{"compound": "triclinic ZrSe2Br2", "space_group": "P-1, No. 2", "method": "rVV10", "remark": "without LO-TO splitting", "highest zone-center phonon frequency [cm⁻¹]": 297}